Calculated properties

Ge5Si (space group P3m1), gallium atom occupying a germanium lattice site (site 7 of 10), dopant: Ga, 2.5% by rev-vdW-DF2 → calculated energy separation between the highest filled and lowest empty states 0.000 eV
MoCrS2Se2 (space group P3m1), neutral chromium vacancy, periodic cell with 24 atoms by HSE06 (remark: doubtful: the moment doesn't fit the electron count, so bands are partly filled on this k-mesh) → calculated energy separation between the highest filled and lowest empty states 0.000 eV, total spin moment ms of the cell 4.5 Bohr magnetons, largest on-site spin moment 2.531 Bohr magnetons
SnGeSb2Te5 (space group Cm), neutral Te vacancy (site 4 of 5), 36-atom cell by HSE06 (remark: doubtful: the step to a band edge, which was taken from another method's bands, may not hold here) → calculated energy separation between the highest filled and lowest empty states 0.000 eV
HfTiS2Se2, bromine atom occupying a sulfur lattice site in a sheet, with 12.5% bromine and -1.6% equibiaxial strain in the sheet plane by PBEsol → calculated energy separation between the highest filled and lowest empty states 0.000 eV
C (space group Fmmm), substitutional phosphorus, 1 in every 48 substituted by LDA → calculated energy separation between the highest filled and lowest empty states 0.000 eV
YCl, tellurium atom occupying a chlorine lattice site in a sheet, 1 in every 18 substituted by PBEsol → calculated energy separation between the highest filled and lowest empty states 0.000 eV
RbZn4As3 (space group P4/mmm), neutral interstitial arsenic, periodic cell with 32 atoms by PBE → calculated energy separation between the highest filled and lowest empty states 0.000 eV
GeSi3 (space group R3m), arsenic atom occupying a germanium lattice site, +4.5% (0001) biaxial strain ({111} of the parent cubic lattice), 25% As-doped by PBE → calculated energy separation between the highest filled and lowest empty states 0.000 eV
W2Mo2S7Te (space group P3m1), neutral Mo-on-W antisite (next to 6 S), 36-atom cell by optB88-vdW → calculated energy separation between the highest filled and lowest empty states 0.030 eV
SnSi3Ge4 (space group Cm) by revPBE → calculated energy separation between the highest filled and lowest empty states 0.022 eV
In3GaSe4 (space group P3m1), tellurium atom occupying a selenium lattice site (site 4 of 4), 1 in every 16 substituted by LDA → calculated energy separation between the highest filled and lowest empty states 0.124 eV
In2AlGaAs3Sb (space group Pm), Hg substituting for Al, 1 in 4 by BLYP → calculated energy separation between the highest filled and lowest empty states 0.000 eV